{"compound": "an O vacancy with added 2 F near the interface of amorphous HfO2 on amorphous In3GaZn2O8", "system": "0.0 Å into the amorphous HfO2 from interface 2", "method": "DFT (r2SCAN)", "remark": "one site in one model; one charge is only metastable; the glass itself may hold the carrier; the same calculation in HSE06 missed its lab check", "transition level above valence band of amorphous In3GaZn2O8 (+2/0) [eV]": -0.22}
{"compound": "near-interfacial V_O defect with one N atom added, a-Al₂O₃ on a-In₃GaZn₂O₈", "system": "a-In₃GaZn₂O₈ side of interface 2, d = 6.7 Å", "method": "DFT (r2SCAN)", "remark": "one site in one model; one charge is only metastable; the glass itself may hold the carrier; includes a wider rearrangement of the stack; the same calculation in HSE06 missed its lab check", "transition level above valence band of amorphous In3GaZn2O8 (+1/0) [eV]": 1.39}